Simulation summary

| Formula | Case | Theory | Remark | ¹¹⁹Sn isotropic hyperfine parameter [MHz] | A_dip(¹¹⁹Sn) (A∥ = A_iso + 2A_dip) [MHz] |
|---|---|---|---|---|---|
| α-quartz SiO2 | Sn dopant on a Si site adjacent to interstitial Na, charge 0, spin 1/2, about C1 symmetry, nucleus: Sn with 4 O at 1.99 to 2.05 Å, part of the defect and with the most spin | r2SCAN on HSE06 geometries | the isotropic part lacks core polarization | -15027 | -221 |
| cassiterite (SnO2) | Al dopant on a Sn site adjacent to an Al dopant on a Sn site, charge 0, spin 1, about C1 symmetry, nucleus: Sn with 6 O at 2.02 to 2.26 Å, 4.86 Å from the atom with the most spin | PBEsol on HSE06 geometries | not a gapped ground state in this method; the isotropic part lacks core polarization | 77.3 | 1.00 |